We ran GAM on LaAgZnGa2 (space group F222) and found that its near-Fermi-level density of states (DOS, window half-width ≈ 0.4 eV) is 0.527 states/eV per atom. When CaSc2PdPt (space group Cmcm) is calculated with PET-MAD-S 1.6 (machine-learned potential) (remark: without LO-TO splitting), the top zone-centre optical mode is 290 cm-1. When TaRh (space group Cmcm) is calculated with PET-MAD-S 1.6 (machine-learned potential), the ΔEf is -0.5 eV per atom. We ran MS-PBEl on Mo2RhPt (space group Pmmm) and found that its near-Fermi-level density of states (DOS, window half-width ≈ 0.2 eV) is 0.652 states/eV per atom and its average vF is 4.629 10⁵ m/s. When Cu2ZnSiO4 (space group C2/m) is calculated with HSE06 hybrid DFT, the average volume per atom is 10 Å³/atom. When KAlC2O6 (space group R-3) is calculated with DFT (PBEsol), the c33 is 58.75 GPa, the c44 is 21.34 GPa, the ν (Hill average) is 0.257, the longitudinal sound velocity vl (polycrystalline) is 6.531 km s⁻¹, the transverse acoustic velocity vT in polycrystalline form is 3.735 km s⁻¹ and the Debye temperature (elastic) is 548.9 K. When AgHgAsO4 (space group I-4) is calculated with r2SCAN meta-GGA, the calculated smallest direct gap is 0.799 eV. We ran DFT (PBEsol) on ordered Hf0.75Ti0.25O2 (space group P-43m) and found that its average volume per atom is 11 Å³/atom. When ordered Hf0.25Zr0.25Ti0.5N (space group Pmm2) is calculated with HSE06 hybrid DFT, the ΔEf is -1.7 eV per atom. We ran r2SCAN meta-GGA on NiCo3GeSi3 (space group R3) and found that its near-Fermi-level density of states (DOS, window half-width ≈ 0.2 eV) is 0.382 states/eV per atom. We ran r2SCAN meta-GGA on In3SbS2 (space group Fmmm) and found that its near-Fermi-level density of states (DOS, window half-width ≈ 0.4 eV) is 0.292 states/eV per atom and its maximum phonon frequency at Γ (simulation cell) is 250.6 cm-1. We ran BEEF-vdW on CaMgBi (space group I4/mmm) and found that its lowest optical phonon frequency at Γ (imaginary shown as negative) is 54.19 cm-1. When PdIr2Si2 (space group P-3m1) is calculated with PET-MAD-S 1.6 (machine-learned potential), the lowest optical phonon frequency at Γ (imaginary shown as negative) is 109.7 cm-1. We ran DFT (PBEsol) on LaInGa (space group P3m1) (remark: without LO-TO splitting) and found that its top zone-centre optical mode is 206 cm-1. When CsRbCaFI3 (space group Imm2) is calculated with PET-MAD-S 1.6 (machine-learned potential), the Voigt–Reuss–Hill shear modulus is 8.05 GPa, the Young's modulus (Voigt–Reuss–Hill average) is 20.89 GPa, the ν (Hill average) is 0.298, the longitudinal sound velocity vl (polycrystalline) is 2.676 km s⁻¹, the transverse acoustic velocity vT in polycrystalline form is 1.435 km s⁻¹ and the Debye temperature (elastic) is 139.6 K. We ran DFT (PBEsol) on Ti6PtAg (space group Pm-3) and found that its ΔEf is -0.4 eV per atom.